Computed values

## Ag<sub>6</sub>La<sub>5</sub>Y (No. 65)
DFT-r2SCAN results
closest Y–Ag contact distance: 3.15 angstrom
closest La–Ag contact distance: 3.22 angstrom

## BiLi<sub>2</sub>O<sub>6</sub>Pu (No. 148)
DFT-r2SCAN results
closest Li–O contact distance: 1.98 angstrom
closest Pu–O contact distance: 2.00 angstrom
closest Bi–O contact distance: 2.33 angstrom

## Ta2RhPt6 (C2/m)
DFT-r2SCAN results
nearest-neighbour Pt–Pt distance: 2.67 angstrom
closest Ta–Pt contact distance: 2.67 angstrom
closest Ta–Rh contact distance: 2.73 angstrom

## Na<sub>2</sub>CoTeO<sub>6</sub> (Cc, No. 9)
r²SCAN+U results
closest Co–O contact distance: 1.84 angstrom
closest Te–O contact distance: 1.93 angstrom
closest Na–O contact distance: 2.28 angstrom

## C<sub>16</sub>H<sub>18</sub>AuCl<sub>2</sub>NO<sub>2</sub> (No. 2)
r²SCAN+rVV10 results
closest H–C contact distance: 1.08 angstrom
closest C–O contact distance: 1.23 angstrom
closest N–C contact distance: 1.33 angstrom
nearest-neighbour C–C distance: 1.38 angstrom
closest C–Cl contact distance: 1.77 angstrom
closest Au–C contact distance: 2.00 angstrom

## AlGe<sub>2</sub>Ru<sub>3</sub> (No. 65)
DFT-r2SCAN results
closest Ru–Ge contact distance: 2.55 angstrom
closest Ru–Al contact distance: 2.58 angstrom

## Ir<sub>3</sub>Se<sub>6</sub>Te<sub>2</sub> (No. 148)
DFT-r2SCAN results
closest Ir–Se contact distance: 2.51 angstrom
closest Ir–Te contact distance: 2.61 angstrom

## Ge<sub>2</sub>Pt<sub>2</sub>Y (No. 129)
DFT-r2SCAN results
closest Pt–Ge contact distance: 2.42 angstrom
closest Y–Ge contact distance: 3.25 angstrom

## Li5AuO4 (C2/m)
DFT-r2SCAN results
closest Li–O contact distance: 1.93 angstrom
closest Au–O contact distance: 2.01 angstrom

## AlPdSc<sub>4</sub>Zn<sub>2</sub> (No. 166)
DFT-r2SCAN results
closest Sc–Pd contact distance: 2.80 angstrom
closest Sc–Zn contact distance: 2.84 angstrom
closest Sc–Al contact distance: 2.92 angstrom

## As<sub>2</sub>O<sub>12</sub>Zn<sub>7</sub> (No. 74)
DFT-r2SCAN results
closest As–O contact distance: 1.70 angstrom
closest Zn–O contact distance: 1.93 angstrom

## K3PaV2O8 (C2/m)
DFT-r2SCAN results
closest V–O contact distance: 1.65 angstrom
closest Pa–O contact distance: 2.14 angstrom
closest K–O contact distance: 2.56 angstrom

## Au<sub>3</sub>Er<sub>3</sub>Sb<sub>4</sub> (No. 220)
DFT-r2SCAN results
closest Au–Sb contact distance: 2.77 angstrom
closest Er–Au contact distance: 3.01 angstrom

## C<sub>10</sub>H<sub>13</sub>BiI<sub>2</sub>O<sub>2</sub> (No. 15)
r²SCAN+rVV10 results
closest H–C contact distance: 1.08 angstrom
nearest-neighbour C–C distance: 1.39 angstrom
closest C–O contact distance: 1.44 angstrom
closest C–Bi contact distance: 2.23 angstrom
closest H–I contact distance: 2.98 angstrom

## Ag<sub>2</sub>SnSr<sub>2</sub> (No. 127)
DFT-r2SCAN results
nearest-neighbour Ag–Ag distance: 2.73 angstrom
closest Sr–Ag contact distance: 3.13 angstrom
closest Ag–Sn contact distance: 3.21 angstrom

## Mg<sub>3</sub>Pt<sub>12</sub>Y (No. 123)
DFT-r2SCAN results
closest Mg–Pt contact distance: 2.77 angstrom
nearest-neighbour Pt–Pt distance: 2.77 angstrom
closest Y–Pt contact distance: 2.81 angstrom